Computed values

r²SCAN on r²SCAN+rVV10 geometries run on a free-standing (110) film of 6 cation layers cut from rutile (P42/mnm) GeO2, 2×1 cell, bare, doped with 2 Al for Ge and 1 O vacancy per 36 Å² cell, dopants in the outermost cation layer (remark: not checked against measurements) finished: solution energy (taking up corundum and giving off rutile GeO2) = 0.236 eV per Al, change in E_vac(dopant side) − E_vac(far side) due to doping = -0.73 eV
r²SCAN+rVV10 run on free-standing (001) slab of monoclinic (P21/c) ZrO2 with 6 cation layers, 2×1, bare, 1 Al for Zr and 1 interstitial H per cell (54 Å²), dopants in the cation layer just beneath the outermost one (remark: not checked against measurements) finished: reaction energy for Al doping that consumes corundum and H2O and yields monoclinic ZrO2 = -0.065 eV per Al, change in E_vac(dopant side) − E_vac(far side) due to doping = -0.11 eV
r²SCAN on r²SCAN+rVV10 geometries run on freestanding HfO2 membrane with (101) faces and 6 cation layers, derived from the tetragonal P42/nmc polymorph, indexed on a 3.6 × 3.6 × 5.2 Å cell, with 2 H2O taken up on each face, doped with 1 Al for Hf and 1 interstitial H per 45 Å² cell, dopants in the second cation layer at the face with the lower vacuum level before doping (remark: not checked against measurements; the doped film is only metastable) finished: reaction energy for Al doping that consumes corundum and H2O and yields monoclinic HfO2 = 0.375 eV per Al